{"formula": "Ti6SeS5", "sg": "P-6m2", "xc": "DFT-PBE", "density of states within about 0.4 eV of the Fermi level [states/eV per atom]": 0.575}
{"formula": "BaMg14Ga", "sg": "Amm2", "xc": "DFT (LDA)", "density of states within about 0.4 eV of the Fermi level [states/eV per atom]": 0.467}